Computed values

Calculations on a neutral vacancy on the nickel sublattice in NiVSrAs₂ (I4̄m2, no. 119) (25-atom cell) with optPBE-vdW yield a density of states N(E) averaged over approximately EF ± 0.4 eV of 0.536 states/eV per atom, a spin polarization P close to the Fermi level of 45.75 %, a total spin magnetic moment of the cell of 4.99 μ_B and a largest on-site spin moment of 1.182 μ_B.

With r²SCAN, we obtain for substitutional phosphorus on the carbon site (site 2 of 2) in Ga₂Hf₅C₃ (C2/m, no. 12) (1 in 9) a density of states N(E) averaged over approximately EF ± 0.4 eV of 0.259 states/eV per atom.

With r²SCAN, we obtain for a neutral vacancy on the lanthanum sublattice in GaAu₄La₂Si₃ (P4̄m2, no. 115) (30-atom cell) a density of states N(E) averaged over approximately EF ± 0.4 eV of 0.387 states/eV per atom.

With BEEF-vdW, we obtain for ZnCoRhTa (F4̄3m, no. 216) a density of states N(E) averaged over approximately EF ± 0.4 eV of 0.618 states/eV per atom, a spin polarization P close to the Fermi level of 30.09 % and a largest on-site spin moment of 0.789 μ_B.

Calculations on a neutral vacancy on the iridium sublattice in AlIr₂Mg₂ (Immm, no. 71) (30-atom cell) with r²SCAN yield a density of states N(E) averaged over approximately EF ± 0.4 eV of 0.365 states/eV per atom.

With r2SCAN+rVV10, we obtain for GaNi₃La₂Ge₄ (P4̄m2, no. 115) a density of states N(E) averaged over approximately EF ± 0.4 eV of 0.406 states/eV per atom.

Calculations on BiY₆As₂S₃ (P1̄, no. 2) with optB88-vdW yield a density of states N(E) averaged over approximately EF ± 0.4 eV of 0.346 states/eV per atom.

Calculations on substitutional gallium on the aluminum site (site 1 of 4) in Al₇Ag (R3̄m, no. 166) (1 in 28) with HSE06 yield a density of states N(E) averaged over approximately EF ± 0.4 eV of 0.318 states/eV per atom.

Calculations on β′-Mg₉Si₅ with r2SCAN+rVV10 yield a density of states N(E) averaged over approximately EF ± 0.4 eV of 0.069 states/eV per atom.

With BLYP, we obtain for substitutional manganese on the molybdenum site (site 1 of 2) in δ-molybdenum mononitride (P6₃mc, no. 186) (1 in 16) a density of states N(E) averaged over approximately EF ± 0.4 eV of 0.414 states/eV per atom.

With WC, we obtain for Zn₃Ti₃N (Fd3̄m, no. 227) a density of states N(E) averaged over approximately EF ± 0.4 eV of 0.722 states/eV per atom.

Calculations on K₂Rb₃CsAs₂ (P3m1, no. 156) with PBEsol yield a density of states N(E) averaged over approximately EF ± 0.4 eV of 0.751 states/eV per atom.

Calculations on substitutional copper on the germanium site in La₄GeAs₂ (I4̄2d, no. 122) (1 in 4) with r2SCAN+rVV10 yield a density of states N(E) averaged over approximately EF ± 0.4 eV of 0.802 states/eV per atom.

Calculations on substitutional germanium on the silicon site in Ru₂HfSi₂ (I4/mmm, no. 139) (1 in 10) with rMS-RPBEl yield a density of states N(E) averaged over approximately EF ± 0.4 eV of 0.377 states/eV per atom.

With GFN1-xTB (tight binding), we obtain for substitutional antimony on the selenium site in W₃NbS₆Se₂ (Imm2, no. 44) (1 in 4) a density of states N(E) averaged over approximately EF ± 0.4 eV of 0.537 states/eV per atom.

With PBEsol, we obtain for Co₂ScLaGeSi (Imm2, no. 44) a density of states N(E) averaged over approximately EF ± 0.4 eV of 0.721 states/eV per atom, a Voigt–Reuss–Hill shear modulus of 32.96 GPa, an E_Hill of 84.96 GPa, a highest zone-center phonon frequency of the computed cell of 386.2 cm⁻¹, a Poisson's ratio (Voigt–Reuss–Hill average) of 0.289 and a longitudinal wave velocity of the polycrystalline aggregate of 4.195 km s⁻¹.

With r²SCAN, we obtain for substitutional platinum on the cobalt site (site 5 of 5) in Ni₃Co₅Fe₂ (P3m1, no. 156) (20% Pt) a density of states N(E) averaged over approximately EF ± 0.4 eV of 1.024 states/eV per atom, a spin polarization P close to the Fermi level of -72.71 %, a total spin magnetic moment of the cell of 15.06 μ_B and a largest on-site spin moment of 2.793 μ_B.

Calculations on Nb substituting for Ti in TiMoCoAl (F-43m) (25% Nb) with PBEsol yield a density of states N(E) averaged over approximately EF ± 0.4 eV of 1.218 states/eV per atom, a spin polarization P close to the Fermi level of -2.69 % and a largest on-site spin moment of 1.360 μ_B.

With mBEEF, we obtain for Ga₅Ti₂ (P4/mbm, no. 127) a density of states N(E) averaged over approximately EF ± 0.4 eV of 0.518 states/eV per atom.

Calculations on a neutral vacancy on the ruthenium sublattice in Ru₆Hf₂C (Fm3̄m, no. 225) (36-atom cell) with r²SCAN yield a density of states N(E) averaged over approximately EF ± 0.4 eV of 0.879 states/eV per atom.

With optB88-vdW, we obtain for V₂Nb₂C₃ (R3m, no. 160) a density of states N(E) averaged over approximately EF ± 0.4 eV of 0.605 states/eV per atom.

Calculations on Bi substituting for Sb in Y8Sb3PTe4 (R-3m) (1 in 6) with r²SCAN yield a density of states N(E) averaged over approximately EF ± 0.4 eV of 0.391 states/eV per atom.

Calculations on substitutional scandium on the titanium site (14-fold site) in Sn₇Ti₁₀ (P3̄1m, no. 162) (1 in 20) with PBEsol yield a density of states N(E) averaged over approximately EF ± 0.4 eV of 0.904 states/eV per atom.

With r2SCAN-L, we obtain for AuY₂ (Pnma, no. 62) a density of states N(E) averaged over approximately EF ± 0.4 eV of 0.850 states/eV per atom.